| compound | case | functional | remark | result |
|---|---|---|---|---|
| amorphous SiO2 with 4.1 OH per nm² | reaction C4H7O2* + H2O → nPrCOOH + OH* at a full inhibitor layer of butanoic acid (bound by nPrCOOH + OH* → C4H7O2* + H2O; 3.4 per nm²), 1.45 nm² cell | rev-vdW-DF2//r2SCAN+rVV10 | r2SCAN+rVV10 missed its lab check on layers' densities and losses; a higher saddle may lie on the way; one patch of a glass that a learned potential made; the slab has a lower form | activation barrier from the adsorbed state 0.85 eV; apparent activation energy relative to the separated reactants 0.39 eV |
| bare (110) face of tungsten | reaction [C4H9S]* + Hf(NMe2)4 → NMe2* + [C4H9S]Hf(NMe2)3 (Hf(NMe2)4 = tetrakis(dimethylamido)hafnium) at a full inhibitor layer of butanethiol (bound by BuSH → C4H9S* + ½ H2; 6.1 per nm²), 1.48 nm² periodic slab, gas held at 10 Pa | transition-state theory on rev-vdW-DF2//r2SCAN+rVV10 | not checked against measurements; an inhibitor lifts off the surface, over an unknown barrier; from a constrained structure, not a true saddle; with estimated vibrations | log10[k(250 °C)/s⁻¹] for the adsorbed precursor state reacting -71.3 |
| bare TiN(100) | reaction RuO4 → RuO3* + O* at a full inhibitor layer of CF3COOH (bound by CF3COOH → C2O2F3* + ½ H2; 5.6 per nm²), 1.78 nm² cell, gas at 10 Pa | transition-state theory on rev-vdW-DF2//r2SCAN+rVV10 | not checked against measurements; from a constrained structure, not a true saddle; its electronic state is in doubt; other bonds change too; the inhibitors move aside, over an unknown barrier; the top is only an upper limit; the top may be a constrained point on the way into the layer; with estimated vibrations | log10[k(250 °C)/s⁻¹] for the adsorbed precursor state reacting -13.4; base-10 logarithm of the per-site forward rate in s⁻¹ at 250 °C, assuming no reverse reaction -23.9 |
| a-HfO₂ slab with 6.7 surface OH per nm² | reaction O-H* + InMe3 → O-InMe2* + CH4 (InMe3 = trimethylindium) at a full inhibitor layer of aniline (bound by aniline + OH* → C6H6N* + H2O; 4.2 per nm²), less one molecule per cell,, supercell area of 1.19 nm² | rev-vdW-DF2//r2SCAN+rVV10 | not checked against measurements; one patch of a glass that a learned potential made | apparent activation energy relative to the separated reactants -0.11 eV; activation barrier from the adsorbed state 0.51 eV; ETS(inhibited) − ETS(uninhibited), each at its best site 0.45 eV; ΔEr for forming the adsorbed products from the non-interacting reactants -1.86 eV; reaction energy between isolated reactants and isolated products -1.68 eV |
| bare (0001) face of ruthenium | tricarbonyl(trimethylenemethane)ruthenium adsorbed on a full inhibitor layer of butylsilane (bound by SiH3(nBu) → SiC4H10* + H2; 6.3 per nm²), less one molecule per cell,, supercell area of 1.57 nm² | transition-state theory on optB88-vdW//r2SCAN+rVV10 | not checked against measurements; the reference layer relaxed to a lower form; with estimated vibrations | log10 of the first-order rate constant for molecular desorption in s⁻¹ at 150 °C 12.0 |